* Ta3RhCo8 (No. 10), substitutional Zr on the Ta site (next to 10 Co and 2 Rh), site fraction 1/6: hybrid DFT (HSE06) DOS within ~0.4 eV of EF 0.341 states/eV per atom
* Sc2Ag2SnS6 (010) (No. 12), 5.6 Å thick: DFT (r2SCAN) nearest-neighbor distance averaged over all atoms 2.540 angstrom, slab thickness d between the centres of the outermost atoms 3.762 angstrom, minimum distance between any two atoms 2.488 angstrom
* laurionite-type HPbOI (010), 6.3 Å thick: r2SCAN+rVV10 (remark: doubtful: it includes the strain energy of another functional's geometry) surface energy γ 0.40 J/m2
* La3PAs2 (Immm): DFT (PBEsol) bulk elastic modulus 72 GPa
* NbWMo4 (No. 35): HISS calculated bandgap energy 0.00 eV
* In6P5As (100) (No. 5), 18.8 Å thick: DFT (r2SCAN) EA 4.16 eV
* Ni3Ga2Al (No. 164): DFT (r2SCAN) DOS within ~0.2 eV of EF 0.418 states/eV per atom
* α-NaAlH4, neutral antisite Al on the Na sublattice, 60-atom simulation cell, with respect to the elemental phases: DFT (r2SCAN) defect formation enthalpy ΔHf 3.31 eV
* YZrAs (P4/nmm), (100) surface, 4.1 Å film: DFT (PBEsol) calculated bandgap energy 0.00 eV
* Ge3Sn3Si2 (Cm): DFT (PBEsol) mean atomic volume 26.1 Å³ per atom
* Ti4WRh3 (No. 123): DFT (PBEsol) calculated bandgap energy 0.00 eV
* CsK2YI6 (No. 146): hybrid DFT (HSE06) calculated widest gap in the density of states around EF 4.710 eV, calculated energy separation between the highest filled and lowest empty states 4.710 eV
* In2GaBi3 (P2/m): DFT (r2SCAN) DOS within ~0.4 eV of EF 0.468 states/eV per atom
* Rh3CuAl4 (No. 47), neutral antisite Rh on the Al sublattice (next to 8 Rh), 32-site supercell: r2SCAN+SOC DOS within ~0.4 eV of EF 0.427 states/eV per atom
* Ge2Si2C (No. 8): vdW-DF3-opt1 DOS within ~0.2 eV of EF 0.049 states/eV per atom
* In7P6Sb (No. 8), substitutional Pb on the In site (site 5 of 7), site fraction 1/21: HISS (remark: doubtful) total magnetic moment per cell 0.500 μ_B, maximum site-projected spin moment 0.106 μ_B
* pyrite-type PbO2 (001) (No. 205), 5.4 Å thick: hybrid DFT (HSE06) EA 6.79 eV
* LaOH (11-20) (No. 166), 6.0 Å thick: hybrid DFT (HSE06) IP 4.36 eV
* stannite Cu2CdSnSe4, substitutional Mn on the Cu site, with 25% manganese: PBEsol+SOC (remark: doubtful: the moment doesn't fit the electron count, so bands are partly filled on this k-mesh) total magnetic moment per cell 4.39 μ_B, maximum site-projected spin moment 4.080 μ_B, maximum absolute local orbital moment 0.026 μ_B
* In6GaPAs6 (No. 1), neutral vacancy on the In sublattice (site 4 of 6), 42-site supercell: DFT (r2SCAN) mean outward NN displacement Δr around the defect -0.219 angstrom, maximum host-atom displacement 0.329 angstrom
* AuAsO4 (100) (No. 82), 6.0 Å thick: PBEsol+D3(BJ) IP 7.56 eV
* Be4CdTe5 (100) (No. 119), 8.1 Å thick: N12 IP 4.61 eV
* MgBeSn2As4 (100) (No. 82), 5.8 Å thick: DFT (r2SCAN) IP 4.91 eV
* Fe3PtPd3Ni5 (No. 6), neutral antisite Fe on the Pd sublattice (next to 4 Fe, 3 Ni, 3 Pd and 2 Pt), 24-atom simulation cell, with respect to the elemental phases: r2SCAN+rVV10 (remark: doubtful: it includes the strain energy of another functional's geometry) defect formation enthalpy ΔHf 0.14 eV